Computed values

crystal & method & result \\
\hline
trigonal MgCl2 (0001)/cubic ZrO2 (111) heterointerface, fit 2 & r²SCAN+rVV10 with HSE06 band edges & valence band offset Ev(MgCl2) − Ev(ZrO2) -1.15 eV; conduction band offset Ec(MgCl2) − Ec(ZrO2) 0.853 eV \\
Fm-3m LiCl(100) on Pna21 MgSiN2(010) & r²SCAN+rVV10 with HSE06 band edges & valence band offset Ev(LiCl) − Ev(MgSiN2) -1.49 eV; conduction band offset Ec(LiCl) − Ec(MgSiN2) 0.820 eV \\
trigonal MgCl2 (0001)/orthorhombic Sc2S3 (001) heterointerface & r²SCAN+rVV10 with HSE06 band edges & valence band offset Ev(MgCl2) − Ev(Sc2S3) -3.47 eV; conduction band offset Ec(MgCl2) − Ec(Sc2S3) 1.60 eV \\
cubic KCl (100)/orthorhombic CsS (011) heterointerface & r²SCAN+rVV10 with HSE06 band edges & valence band offset Ev(KCl) − Ev(CsS) -3.10 eV; conduction band offset Ec(KCl) − Ec(CsS) 0.790 eV \\